Crystal; System; Method; Remark; Mean length of the stretching bonds [Å]
otherwise H-terminated Si(001)-2×1; band of the antisymmetric Si-H stretch of SiH2 bonded to Ge and Si (one mode per cell) at the reacting site after the step Si2H6(g) → Si2H5* + H* (at the two atoms of one dimer (bare Si and bare Ge)), 2.4 nm² cell; PBEsol; the product may have lower forms; 1.501
low-cristobalite SiO2(101) (NH2 coverage: 4.9 nm⁻²); "band of the symmetric N-H stretch of weakly hydrogen-bonded NH2 bonded to Si (the lower in wavenumber of 2 such; 4 modes per cell) at the reacting site before the step N-H* + HfCl4 → N-HfCl3* + HCl, 1.6 nm² cell"; rev-vdW-DF2; one of several forms of this termination; 1.028